DFT results

Compound & System & Functional & Remark & E$_{B}$(Si 2p, with defect) − E$_{B}$(Si 2p, same atom without defect) [eV] \\
\hline
SiO2 on Si(110) & Si atom (bonded to 4 O at 1.59 to 1.81 Å; 3.1 Å from the defect's centre; 5.0 Å into the amorphous SiO2 from the interface) at a Si dangling bond (backed by three O) (charge +1; 4.0 Å into the amorphous SiO2 from the interface) in a stack & HSE06 ΔSCF & atoms' shifts narrowly missed their lab check; one small model of the interface; atoms move off their sites; the frozen core made Si's shifts 12% too large in test molecules & 1.48 \\